Computed values

* B27 titanium monosilicide, +1.6% biaxial strain in (100), no Poisson relaxation: WC DOS within ~0.2 eV of EF 0.324 states/eV per atom
* Ni₂YSi₂ in #139, biaxially strained by -2% in the (110) plane: OFR2 DOS within ~0.2 eV of EF 0.575 states/eV per atom, strain energy per atom 9.136 meV per atom, direction-averaged in-plane stress σip (positive for tension) -4.789 GPa
* AlFe₂Zr₂ in #71, +3% [100] uniaxial strain, lateral dimensions fixed: v2-sregTM DOS within ~0.2 eV of EF 0.706 states/eV per atom
* CrMgTeO₆ in #149: DFT-r2SCAN DOS within ~0.2 eV of EF 0.247 states/eV per atom, spin polarization around the Fermi energy 100 %, maximum spin magnetic moment on a single atom 1.871 μ_B
* NbTa₂Si₂ in #127: r²SCAN+SOC DOS within ~0.2 eV of EF 0.562 states/eV per atom
* GaTi₄N₂S in #187: r²SCAN+rVV10 DOS within ~0.2 eV of EF 0.489 states/eV per atom
* TiSc₄N₄ in #87: MS2 DOS within ~0.2 eV of EF 0.405 states/eV per atom
* AlPtPd₂ in #123: DFT-r2SCAN DOS within ~0.2 eV of EF 0.426 states/eV per atom, Fermi-surface average of vF 7.408 10⁵ m/s, direction-averaged ωp 6.848 eV, Drude ħω_p (ab-plane component) 7.076 eV, intraband plasma frequency ωp (E ∥ c) 6.369 eV, ρ0λ averaged over transport directions 8.382 10⁻¹⁶ Ω m²
* ScCuSi in P63/mmc, +1.6% biaxial strain in the (0001) plane, other dimensions held: DFT-PBEsol DOS within ~0.2 eV of EF 0.477 states/eV per atom, strain energy per atom 8.029 meV per atom, direction-averaged in-plane stress σip (positive for tension) 5.064 GPa
* NbAgGa2 in P4/mmm: DFT-HSE06 DOS within ~0.2 eV of EF 0.210 states/eV per atom
* WHf₂C₃ in #164: DFT-HSE06 DOS within ~0.2 eV of EF 0.172 states/eV per atom
* MnSr₂O₃ in #71, -1% uniaxial strain parallel to [010]: DFT-HSE06 DOS within ~0.2 eV of EF 0.081 states/eV per atom, spin polarization around the Fermi energy -5.12 %, strain energy per atom 1.008 meV per atom, uniaxial stress σ (positive in tension) -2.100 GPa
* Cu₂SrSiAs in #107: DFT (LDA) DOS within ~0.2 eV of EF 0.236 states/eV per atom
* Ba₂O₅I in #5, same cell size and shape as Sr₂O₅I: DFT-HSE06 DOS within ~0.2 eV of EF 0.415 states/eV per atom
* Co₂FeSb in #139, biaxially strained by -1% in the (001) plane: DFT-PBEsol DOS within ~0.2 eV of EF 1.083 states/eV per atom, Fermi-surface average of vF 2.454 10⁵ m/s, spin polarization around the Fermi energy -45.69 %, maximum spin magnetic moment on a single atom 2.664 μ_B, strain energy per atom 1.509 meV per atom, direction-averaged in-plane stress σip (positive for tension) -1.356 GPa
* TiLaAs in #129: optB88-vdW DOS within ~0.2 eV of EF 0.990 states/eV per atom
* Sc₄AsSb₂Bi in #10, -3.6% biaxial strain in (001), no Poisson relaxation: r²SCAN+rVV10+SOC DOS within ~0.2 eV of EF 0.162 states/eV per atom
* Sn₂AgMgSr in #119, -3% uniaxial strain parallel to [001]: OFR2 DOS within ~0.2 eV of EF 0.226 states/eV per atom, uniaxial stress σ (positive in tension) -2.426 GPa
* Ag₃Cu₅ in #38: r²SCAN+rVV10+SOC DOS within ~0.2 eV of EF 0.310 states/eV per atom
* AlRuHf₄ in #97: AM05 DOS within ~0.2 eV of EF 0.984 states/eV per atom
* molybdenum phosphide in #62: DFT-PBEsol DOS within ~0.2 eV of EF 0.507 states/eV per atom, Voigt–Reuss–Hill shear modulus 125.1 GPa, Hill-averaged Young's modulus 315.9 GPa, energy relative to the WC-type phase 87.95 meV per atom, Hill-averaged Poisson ratio 0.263, polycrystalline longitudinal sound velocity 7.230 km/s
* ruthenium(IV) oxide in #136, shear strain of +1.12% between the [100] and [001] directions: DFT-r2SCAN DOS within ~0.2 eV of EF 0.507 states/eV per atom, direction-averaged ωp 3.421 eV, ρ0λ averaged over transport directions 13.99 10⁻¹⁶ Ω m², strain energy per atom 0.498 meV per atom, shear component of the stress tensor 1.371 GPa [experiment: unstrained RuO2 (P42/mnm): plasma energy 5.22 eV (Drude term of Drude-Lorentz fit, bulk)]
* Au₂GaSb in #166: DFT-HSE06 DOS within ~0.2 eV of EF 0.357 states/eV per atom, Fermi-surface average of vF 13.10 10⁵ m/s
* ZnCuTi₄ in #123: r²SCAN+SOC DOS within ~0.2 eV of EF 0.745 states/eV per atom
* LaMgNi2Ga2 in P-3m1: AM05 DOS within ~0.2 eV of EF 0.622 states/eV per atom
* GaIr₂Hf in #139, -2.4% biaxial strain in (001), no Poisson relaxation: r²SCAN+D3(BJ) DOS within ~0.2 eV of EF 0.219 states/eV per atom, Fermi-surface average of vF 9.335 10⁵ m/s, strain energy per atom 31.77 meV per atom, direction-averaged in-plane stress σip (positive for tension) -14.54 GPa
* Ta2NbWRu2 in Cmmm: optB88-vdW DOS within ~0.2 eV of EF 0.736 states/eV per atom
* RuW₂Nb₂C₅ in #156: OFR2 DOS within ~0.2 eV of EF 0.367 states/eV per atom
* Bi₂La₃Se in #71: DFT-r2SCAN DOS within ~0.2 eV of EF 0.369 states/eV per atom
* Al₅Cu in #12: DFT-PBEsol DOS within ~0.2 eV of EF 0.395 states/eV per atom, Voigt–Reuss–Hill shear modulus 35.27 GPa, Hill-averaged Young's modulus 94.19 GPa, ρ0λ averaged over transport directions 6.459 10⁻¹⁶ Ω m², Hill-averaged Poisson ratio 0.335, polycrystalline longitudinal sound velocity 6.280 km/s
* SnHg₄Se₅ in #139: mBEEF DOS within ~0.2 eV of EF 0.268 states/eV per atom
* Ru₂LaZnGe₂ in #99: DFT-r2SCAN DOS within ~0.2 eV of EF 0.367 states/eV per atom, direction-averaged ωp 2.940 eV, Drude ħω_p (ab-plane component) 3.045 eV, intraband plasma frequency ωp (E ∥ c) 2.719 eV, ρ0λ averaged over transport directions 24.75 10⁻¹⁶ Ω m², basal-plane ρλ 22.30 10⁻¹⁶ Ω m²